Simulation summary

Formula	Method	Mean Bader basin volume (Th) [Å³]	Mean Bader basin volume (Ni) [Å³]
AlB2-type Ni$_2$Th	r2SCAN	22.0	16.2